Simulation summary

Within DD-PBE0 on HSE06 geometries, F on O's site next to N on O's site in α-Al2O3 (R-3c) (charge +1, spin 1/2, about C1 symmetry, nucleus: O with 4 Al at 1.85 to 2.02 Å, 2.64 Å from the atom with the most spin) is found to have an isotropic ¹⁷O hyperfine coupling a of -14.9 MHz, an axial ¹⁷O hyperfine coupling b (A∥ = a + 2b) of -6.37 MHz, a quadrupole coupling eQVzz/h of ¹⁷O of 2.50 MHz and a net spin on the atom (in its Voronoi cell) of 0.036 electrons.

Within one-shot HSE06 on r2SCAN+rVV10 orbitals and geometries, a Pbcn GeO2 (110) slab model (α-PbO2 prototype, 2 cation layers, no substrate) (indices in the a, b, c = 4.3, 5.3, 4.8 Å setting, adsorbate-free) (remark: not checked against measurements; the k-mesh can miss a band edge) is found to have an ionisation energy (mean of both faces) of 8.98 eV, an electron affinity (mean of both faces) of 5.06 eV and a theoretical band gap (counting any surface states) of 3.91 eV.

The reaction Ag(CO)* + Cl* → Ag vacancy + AgCl(CO)(g) at a top Ag atom (originally bonded to 4 Cl) on AgCl(100) (A = 1.81 nm² per surface cell) was studied in ωB97M-V//r2SCAN+rVV10 (remark: not checked against measurements; the whole slab distorted, so it may not be the real surface), where its desorption energy of the etch product equals 2.46 eV.

A C–H defect pair (C(O)–H(i)) in o-hafnium(IV) oxide (Pca2_1) (charge +1, at a 3-fold site of O, C1 symmetry, atom: the defect's C, with 1 H, 1 O and 2 Hf as neighbours) was studied in r²SCAN, where its on-site force constant (stiffest axis, with all other atoms held) equals 40.3 eV/Å², its on-site force constant (middle axis, with all other atoms held) equals 27.4 eV/Å² and its on-site force constant (softest axis, with all other atoms held) equals 13.2 eV/Å².

Within r²SCAN, Ni3Sn4 (C2/m) (Ni3Sn4 prototype, axes b < c < a, β = 105°, pulled along [100] with the remaining stresses relaxed to zero) is found to have a stiffness of the softest long-wavelength acoustic wave (at 12.5% tensile strain) of 6.8 GPa.

A Ga atom (bonded to 4 O; 3.92 Å from the defect) at interstitial H (charge -1; as H on metal; nearest metals Ga at 1.5 Å, Ga at 2.5 Å, Ga at 2.7 Å, In at 2.9 Å and In at 3.2 Å) in amorphous phase of In-Ga-Zn-O with 2:3:1 cation stoichiometry was studied in r²SCAN (remark: not checked against measurements; a learned potential made the glass; usually not the lowest form at this charge; without the cell's charged background, about 0.2 eV higher per unit of positive charge; with the core hole its sign may differ), where its initial-state Ga 1s binding-energy shift (relative to its element's mean in the defect-free film) equals -0.04 eV and its initial-state Ga 1s binding-energy shift (relative to the same atom without the defect) equals -0.08 eV.

Within PBEsol ΔSCF on r2SCAN geometries, a B–H defect pair (B(N)–H(i)) in hexagonal boron nitride (at the measured lattice, charge -1, atom: N with 3 B at 1.42 to 1.46 Å, 2.6 Å from the defect) (remark: such values missed their lab check) is found to have a core-level N 1s binding-energy shift (relative to the perfect crystal) of -1.33 eV.

The Al interstitial (Al(i)) in elemental silicon (Si) (charge +2, Td symmetry, atom: the defect's Al, with 10 Si as neighbours) was studied in HSE06 at r2SCAN's lattice, where its single-atom (Einstein) wavenumber (stiffest axis, with all other atoms held, 64-site cell, one k-point) equals 275 cm-1.

CCO(ads) → C2(ads) + O(ads) on the Rh(100) surface was studied in optB88-vdW//rev-vdW-DF2 (remark: the same calculation in rev-vdW-DF2 missed its lab check), where its activation barrier from the adsorbed reactant equals 2.55 eV.

gaseous Al(SiMe3)Cl (name: chloro(trimethylsilyl)aluminium) was studied in binary-encounter-Bethe (BEB) theory on G0W0 levels//ωB97X-D3(BJ) (remark: this method missed its lab check), where its peak total electron-impact ionization cross section equals 20.6 Å².

Within LDA, polar orthorhombic (Pca21) HfO2 with Mg on 3.12% of the cation sites and W on 3.12% of the cation sites (stress-free, one quasi-random Hf30MgWO64 cell, uniform polarization reversal with the polar and spacer layers swapping roles) (remark: the same calculation in r2SCAN+rVV10 missed its lab check; real films switch at far lower fields) is found to have an intrinsic coercive field from the path's steepest slope (forward) of 17.2 MV/cm and an intrinsic coercive field from the path's steepest slope (backward) of 17.4 MV/cm.

Within RPBE//rev-vdW-DF2, CH2CCH2(ads) → CH2CCH(ads) + H(ads) on the Co(0001) surface (remark: the saddle is mainly another motion than the bond's breaking) is found to have an energy of the transition state relative to the gas-phase reactant of -0.34 eV.

Ru(cymene)(chd) adsorbed on Ru(10-15) precovered with 0.6 cymene per nm² (1.69 nm² cell, chd: 1,3-cyclohexadiene, cymene: p-cymene) was studied in RPBE//rev-vdW-DF2 (remark: the same calculation in rev-vdW-DF2 missed its lab check on clean surfaces; an adsorbate's ring lies on the surface, and has nearly left its metal; it may split as it lands; the search may have missed a lower arrangement of the layer), where its adsorption energy (negative if bound) equals -0.91 eV and its change in adsorption energy from the clean surface (positive if weaker) equals 1.14 eV.

Within r2SCAN+rVV10, a surface Ga atom (bonded to 3 O, and to N of the adsorbate; 1.0 Å below the adsorbate-free surface's top heavy atom) beside reacted Zr(NEtMe)4 (turned into C12H33N4Zr (with H from the slab, on Ga and O)) on amorphous InGaZnO4 with 6.9 OH per nm² (coverage 0.43 per nm²) (remark: one small patch, and a learned potential made the glass; the surface is metastable, as it has a lower form; other products may be lower) is found to have a shortest bond length Ga-O of 1.84 Å, a longest bond length Ga-O of 1.90 Å and a bond length Ga-N (to the adsorbate) of 1.95 Å.

the reaction TiF4(g) + 16/3 SiH4(g) → TiSi2(s) + 1/3 SiHF3(g) + 3 SiH3F(g) + 6 H2(g) was studied in rev-vdW-DF2 (remark: this method missed its lab check, putting depositions too far uphill), where its electronic reaction energy equals -0.99 eV, its reaction free energy with each gas at 1 bar (200 °C) equals -2.57 eV, its reaction free energy with each gas at 1 bar (300 °C) equals -2.87 eV and its reaction free energy with each gas at 1 bar (400 °C) equals -3.19 eV.

interstitial O in amorphous In-Ga-Zn oxide (In:Ga:Zn = 3:1:1) (mean over sites, Fermi level at the conduction band minimum, against ½O2) was studied in HSE06 (relaxed in HSE06) (remark: a learned potential made the glass; not checked against measurements, and a related check on crystals missed), where its formation energy (charge -2) equals -0.55 eV.

Within r²SCAN, Al on Zr's site next to W on Hf's site in HfZrO4 (Pc) (an ordered alloy, in its lowest form at each charge) (remark: not checked against measurements) is found to have a relaxation volume (charge 0) of -8.3 Å³.

Within GGA-PBEsol, the band of the C-C stretch of CH bonded to two C and Cu (mixed with the bend of CH bonded to two C and Cu; C-C stretch of CH bonded to two C; the higher in wavenumber of 2 such; one mode per cell) at the reacting site after the step RuCp2 → Ru(C5H5)* + C5H5* on clean Cu(111) (A_cell = 0.9 nm²) (remark: such values missed their lab check in r2SCAN+rVV10; the product may have lower forms) is found to have a harmonic wavenumber of 1319 cm-1.

Ni on Ti's site in rutile TiO2 (P42/mnm) (charge -2, spin 1, about D2h symmetry, nucleus: Ti with 6 O at 1.87 to 2.00 Å, 3.54 Å from the atom with the most spin, mean of 4 alike) was studied in DD-PBE0 on HSE06 geometries (remark: not checked against measurements), where its quadrupole coupling eQVzz/h of ⁴⁷Ti equals -23.1 MHz.

the intermediate in the aqueous cleavage of the Si-H bond of Si(SiH3)2F-H (a cluster model of silicon) by acid hydrolysis with H3O⁺ (3 further explicit waters, etchant at 1 mol/L, associative path; at this point: adduct) was studied in B3LYP-D4/C-PCM, where its Si-H distance (bond to the leaving group) equals 1.477 Å, its Si-O distance (new bond) equals 2.337 Å and its angle between the new bond and the bond to the leaving group equals 78 degrees.

Within PBEsol ΔSCF on r2SCAN+rVV10 geometries, a surface N atom (bonded to 3 Si, and to Al of the adsorbate; level with the adsorbate-free surface's top heavy atom) beside reacted AlCl3 (split into AlCl (on N) and 2 × Cl (on Si)) on beta-Si3N4 (10-10) (clean surface) (surface coverage 0.76 nm⁻²) (remark: its lab check passed, but had no case like this; other products may be lower) is found to have a core-level N 1s binding energy (from the vacuum level of the adsorbate-free surface, calibrated to one measured line) of 404.43 eV and a core-level N 1s binding-energy shift (relative to the substrate's own line) of 0.77 eV.

Within r2SCAN-D4//ωB97X-D3(BJ), gaseous NbI5 (name: niobium pentaiodide) (remark: not checked against measurements; this method's vertical and adiabatic electronic energies are in an impossible order, so at least one is poor; probably a little low, as the bonds to iodine come out too short) is found to have an anion vertical detachment energy of 3.16 eV.

An added C atom (bonded to 3 W at 2.09 to 2.21 Å and 2 Hf at 2.23 to 2.38 Å; 1.4 Å outside the electrode's outer plane) at C on O's site (1.4 Å outside the electrode's outer plane) in a stack of monoclinic HfO2(010) between W(110) electrodes was studied in r²SCAN (remark: one small model of the interface; atoms move off their sites), where its Bader charge of C (ground state) equals -1.78 e.

nitrogen in-diffusion at Mo(100) (1.3 nitrogen atoms nm⁻², surface to subsurface (depth ≤ 2.15 Å), most stable site in each region) was studied in r2SCAN+rVV10 + harmonic transition-state theory on rescaled rev-vdW-DF2 geometries and vibrations (remark: the same calculation in rev-vdW-DF2 missed its lab check; run without spin, though it may be magnetic), where its log10 of the rate constant in s⁻¹ (200 °C) equals -31.5, its log10 of the rate constant in s⁻¹ (300 °C) equals -23.8 and its log10 of the rate constant in s⁻¹ (400 °C) equals -18.3.

Within r2SCAN ΔSCF on r2SCAN+rVV10 geometries, a surface F atom (bonded to Al; accepting an H bond from O; 0.1 Å below the adsorbate-free surface's top heavy atom) beside intact adsorbed acetylacetone (enol) on (0001)-oriented AlN with three-quarters of a monolayer of fluorine atoms, referenced to the topmost aluminum layer (surface coverage 1.00 nm⁻²) (remark: its lab check passed, but had no case like this; the slab has an unscreened polarization field; the slab's own field lowers the top's lines by roughly 0.55 eV against the substrate's; a bond of the surface opens) is found to have a core-level F 1s binding energy (from the vacuum level of the adsorbate-free surface, calibrated to one measured line) of 691.51 eV.

Within r2SCAN ΔSCF on r2SCAN+rVV10 geometries, a Se atom (in C3H9ClSbSeSi; bonded to Si and Sb; accepting an H bond from O) of the adsorbed product of the step O-SbCl2* + Se(SiMe3)2 → O-SbCl(Se(SiMe3))* + SiMe3Cl (earlier: SbCl3 binds at O-H and loses Cl as HCl) on α-cristobalite SiO2(101) with 4.9 single silanols per nm² (coverage 0.61 per nm²) (remark: not checked against measurements; the product may have lower forms) is found to have an initial-state part of the Se 3d5/2 shift (relative to Se bonded to 2 Si in gaseous Se(SiMe3)2) of 0.94 eV.

A Si dangling bond (backed by two Si and one Ge, a model of the Pb1 centre) with added F near the interface of SiO2 on strained Si0.75Ge0.25(001), lattice-matched in-plane to Si (in the Si0.75Ge0.25, 1.0 Å away from interface 1) was studied in HSE (remark: one site in one model; the site was built around H, so may be tight; a lower structure may be missing; not checked against measurements), where its binding energy (positive if bound) relative to interstitial F 8.4 Å into the Si0.75Ge0.25 (Fermi level at the VBM of Si0.75Ge0.25) equals 2.34 eV, its binding energy (positive if bound) relative to interstitial F 8.4 Å into the Si0.75Ge0.25 (Fermi level at mid-gap of Si0.75Ge0.25) equals 2.79 eV and its binding energy (positive if bound) relative to interstitial F 8.4 Å into the Si0.75Ge0.25 (Fermi level at the CBM of Si0.75Ge0.25) equals 2.43 eV.

Within r²SCAN, an O atom (bonded to 4 In; 2.96 Å from the defect) at interstitial H (charge +1; as a hydroxyl; nearest metals In at 2.6 Å, In at 2.7 Å, In at 2.7 Å, Zn at 2.8 Å and In at 2.9 Å) in In-Zn-O in the amorphous phase (In:Zn at. ratio 2:1) (remark: not checked against measurements; a learned potential made the glass; includes a lasting rearrangement of the glass; without the cell's charged background, about 0.2 eV higher per unit of positive charge; with the core hole its sign may differ) is found to have an initial-state O 1s binding-energy shift (relative to its element's mean in the defect-free film) of 0.20 eV and an initial-state O 1s binding-energy shift (relative to the same atom without the defect) of -0.11 eV.

Within HSE, a B–C defect pair (B(Si)–C(Si)) in 3C-carborundum (ground-state structure at each charge state q) (remark: not checked against measurements) is found to have a transition level above valence band (+1/0) of 0.42 eV, a pressure coefficient of the transition level's height above the valence band (+1/0) of -5 meV/GPa and a pressure coefficient of the transition level's depth below the conduction band (+1/0) of 2 meV/GPa.

Al on Si's site next to F on O's site in HfSiO4 (I41/amd) (charge -1, spin 1/2, about Cs symmetry, nucleus: F with 1 Al at 1.74 Å and 2 Hf at 2.23 to 2.35 Å, part of the defect, 2.23 Å from the atom with the most spin) was studied in HSE (remark: this charge is never the stable one; in a test radical the isotropic part was over 25% off the all-electron value), where its isotropic ¹⁹F hyperfine coupling a equals -12.2 MHz and its axial ¹⁹F hyperfine coupling b (A∥ = a + 2b) equals 21.8 MHz.

Within r²SCAN, an Y–Zr defect pair (Y(La)–Zr(La)) in hexagonal lanthanum sesquioxide (P-3m1) (charge -1, atom: Y with 6 O at 2.21 to 2.45 Å, part of the defect) is found to have a Bader charge of Y (ground state) of 2.19 e.

Within optB88-vdW//rev-vdW-DF2, HCO adsorbed on Ir(111) precovered with 2.5 Me-amd per nm² (1.61 nm² cell, Me-amd: N,N'-dimethylacetamidinate) (remark: the same calculation in rev-vdW-DF2 missed its lab check on clean surfaces) is found to have a formation energy (against CH4(g), H2O(g) and H2(g)) of 1.07 eV.